First-principles data

## W3Se3S2Te (Cm)
HSE06+D3 results
density: 8.929 g/cm³
mean distance to the nearest neighbour: 2.469 Å
lattice constant a: 5.647 Å
lattice constant b: 9.784 Å
lattice constant c: 6.886 Å
β of the conventional cell: 106.6 °